Calculated properties

r2SCAN gives an O atom (bonded to 2 In and 1 Zn; 2.82 Å from the defect) at interstitial H (charge -1; as a hydroxyl; nearest metals Zn at 2.1 Å, Zn at 2.3 Å, Zn at 2.4 Å, In at 2.5 Å and In at 2.7 Å) in amorphous phase of In-Ga-Zn-O with 2:1:3 cation stoichiometry (remark: not checked against measurements; a learned potential made the glass; the structure isn't a minimum in HSE06; metals trap two of the electrons, and in HSE06 such forms are almost never as stable as charge +1; includes a lasting rearrangement of the glass; without the cell's charged background, about 0.2 eV higher per unit of positive charge; with the core hole its sign may differ) an initial-state oxygen 1s core-electron binding energy minus its mean value in the film without defects of 0.15 eV and an O 1s binding energy shift in the initial-state approximation, relative to the same atom without the defect of 0.18 eV.
r2SCAN gives an O atom (bonded to 2 In and 2 Zn; 3.69 Å from the defect) at an O vacancy holding one H (charge -1; as H on metal; the missing O was bonded to 2 In and 2 Zn; nearest metals Zn at 1.9 Å, In at 2.1 Å, In at 2.3 Å, Zn at 2.7 Å and Zn at 3.2 Å) in amorphous In-Zn-O with In:Zn = 1:2 (remark: not checked against measurements; a learned potential made the glass; it may ionize in a larger cell; metals trap two of the electrons, and in HSE06 such forms are almost never as stable as charge +1; without the cell's charged background, about 0.2 eV higher per unit of positive charge; with the core hole its sign may differ) an initial-state oxygen 1s core-electron binding energy minus its mean value in the film without defects of 0.28 eV and an O 1s binding energy shift in the initial-state approximation, relative to the same atom without the defect of 0.05 eV.
r2SCAN predicts that an O atom (bonded to 2 In and 1 Zn; to 2 In and 2 Zn without the defect; 3.45 Å from the defect) at two interstitial H from a split H2 (charge 0; as one H on metal and a hydroxyl; the metals nearest to either H are Zn at 1.7 Å, In at 2.1 Å, In at 2.6 Å, In at 2.8 Å and In at 2.9 Å) in amorphous In-Zn-O with In:Zn = 2:1 (remark: not checked against measurements; a learned potential made the glass; with the core hole its sign may differ) has an initial-state oxygen 1s core-electron binding energy minus its mean value in the film without defects of -0.34 eV and an O 1s binding energy shift in the initial-state approximation, relative to the same atom without the defect of 0.03 eV.
r2SCAN gives an O atom (neighbours Ga at 1.84 Å (which has 4 O), Ga at 1.91 Å (5 O), Ga at 1.98 Å (5 O)) in amorphous Ga-Zn-O with Ga:Zn = 5:1 (melt-quench model no. 5, without defects) (remark: not checked against measurements; a learned potential made the glass) an initial-state oxygen 1s core-electron binding energy minus its mean value in the film without defects of -0.11 eV.
PBEsol on r2SCAN geometries gives the model's only O atom bonded to three Hf and three Ti in the amorphous HfO2 in a stack of amorphous HfO$_{2}$ sandwiched between TiN(111) electrodes with 5.2 additional O atoms/nm² (remark: atoms' shifts narrowly missed their lab check; one small model of the interface; the stack has a lower, rebuilt form; the shift's zero is unsure by a few tenths of an eV) an initial-state O 1s binding-energy shift (relative to the mean line 3 to 5.5 Å from the metal in the amorphous HfO2) of 0.62 eV.
r2SCAN predicts that an O atom (bonded to 3 In and 1 Zn; 3.81 Å from the defect) at an O vacancy holding two H (charge +2; as one H on metal and a hydroxyl; the missing O was bonded to 2 In and 1 Zn; nearest metals Zn at 1.8 Å, In at 2.2 Å, In at 2.5 Å, In at 3.4 Å and In at 3.4 Å) in amorphous In-Zn-O with In:Zn = 5:1 (remark: not checked against measurements; a learned potential made the glass; without the cell's charged background, about 0.2 eV higher per unit of positive charge; with the core hole its sign may differ) has an initial-state oxygen 1s core-electron binding energy minus its mean value in the film without defects of 0.08 eV and an O 1s binding energy shift in the initial-state approximation, relative to the same atom without the defect of 0.24 eV.
r2SCAN predicts that an O atom (bonded to 2 In and 1 Ga; 2.91 Å from the defect) at an O vacancy holding two H (charge 0; as two H on metals; the missing O was bonded to 2 In and 2 Ga; nearest metals Ga at 2.0 Å, Ga at 2.0 Å, In at 2.6 Å, In at 2.6 Å and Ga at 3.5 Å) in amorphous In-Ga-O with In:Ga = 2:1 (remark: not checked against measurements; a learned potential made the glass; with the core hole its sign may differ) has an initial-state oxygen 1s core-electron binding energy minus its mean value in the film without defects of -0.23 eV and an O 1s binding energy shift in the initial-state approximation, relative to the same atom without the defect of 0.03 eV.
r2SCAN predicts that an O atom (bonded to 4 In; 3.02 Å from the defect) at an O vacancy holding one H (charge +1; as H on metal; the missing O was bonded to 2 In and 1 Ga; nearest metals Ga at 1.8 Å, In at 2.2 Å, In at 2.3 Å, In at 3.6 Å and Ga at 3.7 Å) in amorphous phase of In-Ga-Zn-O with 3:2:1 cation stoichiometry (remark: not checked against measurements; a learned potential made the glass; without the cell's charged background, about 0.2 eV higher per unit of positive charge; with the core hole its sign may differ) has an initial-state oxygen 1s core-electron binding energy minus its mean value in the film without defects of 0.26 eV and an O 1s binding energy shift in the initial-state approximation, relative to the same atom without the defect of 0.18 eV.
r2SCAN predicts that an O atom (bonded to 3 In and 2 Ga; to 2 In and 2 Ga without the defect; 3.90 Å from the defect) at an O vacancy (charge +2; the missing O was bonded to 1 In and 2 Ga; nearest metals Ga at 2.1 Å, Ga at 2.2 Å, In at 2.9 Å, In at 3.3 Å and Ga at 3.4 Å) in amorphous In-Ga-O with In:Ga = 1:2 (remark: not checked against measurements; a learned potential made the glass; without the cell's charged background, about 0.2 eV higher per unit of positive charge; with the core hole its sign may differ) has an initial-state oxygen 1s core-electron binding energy minus its mean value in the film without defects of 0.73 eV and an O 1s binding energy shift in the initial-state approximation, relative to the same atom without the defect of 0.47 eV.
r2SCAN predicts that an O atom (bonded to 1 In and 3 Zn; 3.05 Å from the defect) at interstitial H (charge -1; as a hydroxyl; nearest metals Zn at 2.4 Å, Zn at 2.4 Å, Zn at 2.6 Å, Zn at 2.8 Å and In at 2.9 Å) in amorphous In-Zn oxide (In:Zn = 1:5) (remark: not checked against measurements; a learned potential made the glass; it may ionize in a larger cell; metals trap two of the electrons, and in HSE06 such forms are almost never as stable as charge +1; without the cell's charged background, about 0.2 eV higher per unit of positive charge; with the core hole its sign may differ) has an initial-state oxygen 1s core-electron binding energy minus its mean value in the film without defects of 0.05 eV and an O 1s binding energy shift in the initial-state approximation, relative to the same atom without the defect of -0.03 eV.
r2SCAN gives an O atom (bonded to 1 In and 2 Zn; 3.57 Å from the defect) at an O vacancy with one H 2.8 Å away (charge -1; as H on metal; the missing O was bonded to 1 In, 1 Ga and 2 Zn; the metals nearest to the vacant site are Ga at 1.5 Å, In at 1.8 Å, Zn at 2.7 Å, Zn at 2.9 Å and Zn at 3.0 Å) in amorphous phase of In-Ga-Zn-O with 3:1:2 cation stoichiometry (remark: not checked against measurements; a learned potential made the glass; it may ionize in a larger cell; metals trap two of the electrons, and in HSE06 such forms are almost never as stable as charge +1; without the cell's charged background, about 0.2 eV higher per unit of positive charge; with the core hole its sign may differ) an initial-state oxygen 1s core-electron binding energy minus its mean value in the film without defects of -0.54 eV and an O 1s binding energy shift in the initial-state approximation, relative to the same atom without the defect of -0.08 eV.
r2SCAN predicts that an O atom (of a hydroxyl; neighbours Zn at 1.92 Å (which has 4 O), Zn at 2.01 Å (4 O), Zn at 2.09 Å (5 O); H at 1.038 Å; 1.04 Å from the defect) at interstitial H (charge -1; as a hydroxyl; nearest metals Zn at 2.2 Å, Zn at 2.4 Å, Zn at 2.4 Å, Zn at 2.5 Å and Zn at 2.6 Å) in amorphous Ga-Zn oxide (Ga:Zn = 1:2) (remark: not checked against measurements; a learned potential made the glass; metals trap two of the electrons, and in HSE06 such forms are almost never as stable as charge +1; includes a lasting rearrangement of the glass; without the cell's charged background, about 0.2 eV higher per unit of positive charge; with the core hole its sign may differ) has an initial-state oxygen 1s core-electron binding energy minus its mean value in the film without defects of 0.32 eV and an O 1s binding energy shift in the initial-state approximation, relative to the same atom without the defect of 0.43 eV.
r2SCAN predicts that an O atom (bonded to 1 Ga and 1 Zn; to 2 Ga and 1 Zn without the defect; 1.50 Å from the defect) at interstitial H (charge -1; as a hydroxyl; nearest metals In at 2.3 Å, Ga at 2.5 Å, Ga at 2.6 Å, Ga at 2.7 Å and Zn at 3.0 Å) in amorphous phase of In-Ga-Zn-O with 2:3:1 cation stoichiometry (remark: not checked against measurements; a learned potential made the glass; metals trap two of the electrons, and in HSE06 such forms are almost never as stable as charge +1; includes a lasting rearrangement of the glass; without the cell's charged background, about 0.2 eV higher per unit of positive charge; with the core hole its sign may differ) has an initial-state oxygen 1s core-electron binding energy minus its mean value in the film without defects of -1.01 eV and an O 1s binding energy shift in the initial-state approximation, relative to the same atom without the defect of -1.02 eV.
r2SCAN gives an O atom (bonded to 2 Ga and 1 Zn; 3.03 Å from the defect) at interstitial H (charge -1; as a hydroxyl; nearest metals Zn at 2.3 Å, Zn at 2.4 Å, In at 3.0 Å, Ga at 3.0 Å and In at 3.0 Å) in amorphous InGaZnO4 (cooled at 270 K/ps) (remark: not checked against measurements; a learned potential made the glass; metals trap two of the electrons, and in HSE06 such forms are almost never as stable as charge +1; without the cell's charged background, about 0.2 eV higher per unit of positive charge; with the core hole its sign may differ) an initial-state oxygen 1s core-electron binding energy minus its mean value in the film without defects of 0.15 eV and an O 1s binding energy shift in the initial-state approximation, relative to the same atom without the defect of 0.13 eV.
r2SCAN predicts that an O atom (bonded to 4 In; 3.34 Å from the defect) at an O vacancy (charge 0; the missing O was bonded to 2 In, 1 Ga and 1 Zn; nearest metals In at 1.4 Å, Ga at 1.7 Å, In at 2.5 Å, Zn at 2.6 Å and In at 3.5 Å) in amorphous phase of In-Ga-Zn-O with 10:1:1 cation stoichiometry (remark: not checked against measurements; a learned potential made the glass; with the core hole its sign may differ) has an initial-state oxygen 1s core-electron binding energy minus its mean value in the film without defects of 0.28 eV and an O 1s binding energy shift in the initial-state approximation, relative to the same atom without the defect of 0.10 eV.
r2SCAN predicts that an O atom (neighbours Ga at 1.87 Å (which has 4 O), In at 2.18 Å (5 O), In at 2.26 Å (3 O), In at 2.34 Å (6 O); 2.45 Å from the defect) at an O vacancy (charge 0; the missing O was bonded to 2 In and 1 Ga; nearest metals In at 1.4 Å, Ga at 1.8 Å, In at 2.9 Å, In at 3.3 Å and Zn at 3.5 Å) in amorphous phase of In-Ga-Zn-O with 3:1:1 cation stoichiometry (remark: not checked against measurements; a learned potential made the glass; includes a lasting rearrangement of the glass; with the core hole its sign may differ) has an initial-state oxygen 1s core-electron binding energy minus its mean value in the film without defects of 0.75 eV and an O 1s binding energy shift in the initial-state approximation, relative to the same atom without the defect of 0.90 eV.